Computed values

NbS2H, nanosheet, 2L, parallel orientation, S eclipsing S; HSE06+D3; computed direct gap Eg,dir 3.289 eV; binding energy per unit area between the two layers 0.233 J/m^2